Q: What does r2SCAN+rVV10 give for VSiW (I4mm)?
A: The density of states within about 0.2 eV of the Fermi level is 0.786 states/eV per atom and the mean Fermi velocity is 3.980 10⁵ m/s.

Q: What does r2SCAN+rVV10 give for Sn2S3 (C2/m)?
A: The density of states within about 0.2 eV of the Fermi level is 0.239 states/eV per atom.

Q: What does HSE06 give for Sn₂Si₃C₃ (Pm) (+1% biaxial strain parallel to (100), zero out-of-plane strain)?
A: The density of states within about 0.2 eV of the Fermi level is 0.158 states/eV per atom, the energy relative to the unstrained cell is 2.315 meV/atom and the mean in-plane stress, positive in tension is 2.414 GPa.

Task: estimate the HSE06 result for Y₂AsO₂ (I4/mmm).
Answer: density of states within about 0.2 eV of the Fermi level 0.130 states/eV per atom, shear modulus (Hill average) 27.73 GPa, Young's modulus (Hill average) 74.74 GPa, elastic constant C11 144.5 GPa, elastic constant C12 87.65 GPa and elastic constant C13 34.18 GPa

Task: estimate the LAK result for WNi₂ (P6/mmm).
Answer: density of states within about 0.2 eV of the Fermi level 0.749 states/eV per atom and mean Fermi velocity 4.327 10⁵ m/s

Task: estimate the HISS result for Ti₃Pt₄ (I4/mmm) (in the unit cell of Ti₃Cu₄).
Answer: density of states within about 0.2 eV of the Fermi level 0.582 states/eV per atom

Task: estimate the HSE06 result for TaWRu₄Pt₂ (C2/m).
Answer: density of states within about 0.2 eV of the Fermi level 0.376 states/eV per atom

Q: What does PBEsol give for Mg6PdIn2 (P-62m)?
A: The density of states within about 0.2 eV of the Fermi level is 0.345 states/eV per atom.

Q: What does HSE06 give for Sc₃CdGa₂ (P4/mmm)?
A: The density of states within about 0.2 eV of the Fermi level is 0.381 states/eV per atom, the shear modulus (Hill average) is 44.00 GPa, the Young's modulus (Hill average) is 111.3 GPa, the elastic constant C11 is 109.1 GPa, the elastic constant C12 is 58.95 GPa and the elastic constant C13 is 68.41 GPa.

Q: What does r2SCAN+SOC give for TiPd2Cu (I4/mmm)?
A: The density of states within about 0.2 eV of the Fermi level is 0.462 states/eV per atom and the mean Fermi velocity is 4.224 10⁵ m/s.

Task: estimate the HISS result for Mg4NiRh (Cmmm) (-1% biaxial strain in the (010) plane).
Answer: density of states within about 0.2 eV of the Fermi level 0.229 states/eV per atom, energy relative to the unstrained cell 1.247 meV/atom and mean in-plane stress, positive in tension -1.288 GPa

Task: estimate the r2SCAN result for Sn₂Si₃ (Cm) (in the unit cell of Ge₂Si₃).
Answer: density of states within about 0.2 eV of the Fermi level 0.068 states/eV per atom

Q: What does HSE12s give for TaNbN2 (Pmm2)?
A: The density of states within about 0.2 eV of the Fermi level is 0.024 states/eV per atom.

Q: What does HSE06 give for Ti₄InMgC₂ (P6̄m2)?
A: The density of states within about 0.2 eV of the Fermi level is 0.368 states/eV per atom.

Q: What does HSE06 give for HfV₃Si₂C₂ (P3m1)?
A: The density of states within about 0.2 eV of the Fermi level is 0.351 states/eV per atom.

Task: estimate the r2SCAN result for LaYInGa (P4mm).
Answer: density of states within about 0.2 eV of the Fermi level 0.548 states/eV per atom, mean Fermi velocity 4.247 10⁵ m/s, Drude plasma energy (mean over directions) 3.660 eV, Drude plasma energy (in the basal plane) 3.895 eV, Drude plasma energy (along c) 3.138 eV and resistivity times mean free path, ρλ (mean over directions) 20.21 10⁻¹⁶ Ω m²

Task: estimate the SCAN result for Ta₃W₅ (Im3̄m).
Answer: density of states within about 0.2 eV of the Fermi level 0.441 states/eV per atom

Q: What does rVV10 give for PbGe₉ (R3m)?
A: The density of states within about 0.2 eV of the Fermi level is 0.087 states/eV per atom.

Task: estimate the PBEsol result for YAl2Ge2 (P-3m1).
Answer: density of states within about 0.2 eV of the Fermi level 0.310 states/eV per atom

Q: What does PBEsol give for NbAl (P4/nmm)?
A: The density of states within about 0.2 eV of the Fermi level is 0.764 states/eV per atom, the mean Fermi velocity is 3.806 10⁵ m/s, the Drude plasma energy (mean over directions) is 4.581 eV, the Drude plasma energy (in the basal plane) is 4.892 eV, the Drude plasma energy (along c) is 3.883 eV and the resistivity times mean free path, ρλ (mean over directions) is 9.887 10⁻¹⁶ Ω m².

Task: estimate the AM05 result for Ba₂Al₇Sn (P4̄m2).
Answer: density of states within about 0.2 eV of the Fermi level 0.264 states/eV per atom

Q: What does WC give for Sc₂S (P4/nmm) ((100) plane strained biaxially by +0.75%)?
A: The density of states within about 0.2 eV of the Fermi level is 0.828 states/eV per atom.

Task: estimate the r2SCAN+SOC result for TiIrPtAu (Pmmm).
Answer: density of states within about 0.2 eV of the Fermi level 0.334 states/eV per atom

Q: What does HISS give for WNiCu₂ (P4mm)?
A: The density of states within about 0.2 eV of the Fermi level is 0.488 states/eV per atom and the mean Fermi velocity is 5.337 10⁵ m/s.

Q: What does HSEsol+SOC give for Y₅Mg (P6̄m2) (in the unit cell of Ca₅Mg)?
A: The density of states within about 0.2 eV of the Fermi level is 1.552 states/eV per atom.

Q: What does PBEsol give for Au₂CuAl (P4/mmm)?
A: The density of states within about 0.2 eV of the Fermi level is 0.268 states/eV per atom, the mean Fermi velocity is 10.94 10⁵ m/s, the shear modulus (Hill average) is 29.84 GPa, the Young's modulus (Hill average) is 84.22 GPa, the elastic constant C11 is 231.7 GPa and the elastic constant C12 is 88.77 GPa.

Q: What does OFR2 give for TaIr₂Cu (I4/mmm) ((001) plane strained biaxially by +0.8%)?
A: The density of states within about 0.2 eV of the Fermi level is 0.503 states/eV per atom, the mean Fermi velocity is 5.401 10⁵ m/s, the energy relative to the unstrained cell is 1.083 meV/atom and the mean in-plane stress, positive in tension is 1.698 GPa.

Q: What does r2SCAN give for RuPt₂Al₄ (R3̄m)?
A: The density of states within about 0.2 eV of the Fermi level is 0.252 states/eV per atom.

Q: What does optPBE-vdW give for BaPdBi₂ (Cmcm)?
A: The density of states within about 0.2 eV of the Fermi level is 0.408 states/eV per atom.

Q: What does LDA give for W2Mo4RuIr (Pmmm)?
A: The density of states within about 0.2 eV of the Fermi level is 1.118 states/eV per atom.

Q: What does LDA+SOC give for MnFeSe₂ (P4̄m2)?
A: The density of states within about 0.2 eV of the Fermi level is 0.949 states/eV per atom, the largest spin moment on one atom is 1.761 μB and the largest orbital moment on one atom, in size is 0.048 μB.

Q: What does rSCAN give for CuAl (Pm-3m) (+2.4% biaxial strain in the (001) plane)?
A: The density of states within about 0.2 eV of the Fermi level is 0.267 states/eV per atom, the mean Fermi velocity is 9.592 10⁵ m/s and the mean in-plane stress, positive in tension is -1.333 GPa.